First-principles data

Q: What does optB88-vdW//rev-vdW-DF2 give for the reaction Hdmap* → dmap* + H* on Al-terminated Ni2Al3(10-11) (Hdmap: 1-dimethylamino-2-propanol, dmap: 1-dimethylamino-2-propoxide) (remark: not checked against measurements)?
A: The reaction energy (each species adsorbed separately) is -1.85 eV.

Q: What does hybrid DFT (HSE06) give for an O vacancy with added 2 H near the interface of Al2O3 on GaN(0001) (2.7 Å into the amorphous Al2O3 from interface 1, the Ga face, (0001), of GaN against Al2O3) (remark: one site in one model; the passivant doesn't stay bonded at the defect; the defect moves or rebonds away from this site)?
A: The net spin moment (charge state +3) is 1 μB and the largest Hirshfeld spin of one atom, on Ga (charge state +3) is 0.34 μB.

Task: estimate the hybrid DFT (HSE06) result for As on Ga's site near the interface of Al2O3 on As-terminated GaAs(001) (8.1 Å into the GaAs from interface 2, the lower As-terminated (001) face of GaAs against Al2O3, at a site bonded to 4 As) (remark: one site in one model; this method missed its lab check).
Answer: vertical level above valence band of GaAs (charge +2 to +1) 0.51 eV, relaxation energy after the vertical transition (charge +2 to +1) 0.18 eV, vertical level above valence band of GaAs (charge +1 to +2) 0.16 eV, relaxation energy after the vertical transition (charge +1 to +2) 0.18 eV and mass-weighted displacement ΔQ between the charge states (+2/+1) 2.2 amu^½ Å

Task: estimate the optB86b-vdW result for AbC/BcA-stacked ZrSSe over ZrS2 (S, Zr and Se planes from the bottom up) (stacking listed bottom to top, anions in uppercase, layers strained to a common in-plane lattice constant) (remark: not checked against measurements).
Answer: valence band maximum relative to the vacuum above -5.898 eV and conduction band minimum relative to the vacuum above -5.539 eV